Task: estimate the rev-vdW-DF2 result for the reaction SiCH3* → CH3* + Si* on Mo/Si-terminated tetragonal MoSi2(110).
Answer: carbon-silicon distance in the activated complex (bond being broken) 2.33 Å, absolute value of the transition-state imaginary frequency, frozen slab 315 1/cm, net Bader charge of the adsorbate at the transition state -0.12 e and zero-point vibrational energy correction to the forward reaction barrier -0.06 eV

Q: What does HSE06 ΔSCF on r²SCAN+rVV10 geometries give for a Cl atom (bonded to Si; accepting an H bond from O) of intact adsorbed SiMeCl3 on HfO<sub>2</sub>(-111) (monoclinic, hydroxylated, 2.3 terminal OH nm⁻² + 2.3 bridging OH nm⁻²) (surface coverage 0.76 nm⁻²) (remark: not checked against measurements; at best metastable, as a reacted form is lower)?
A: The core-level Cl 2p3/2 binding-energy shift (relative to Cl bonded to Si in gaseous SiMeCl3) is -2.22 eV.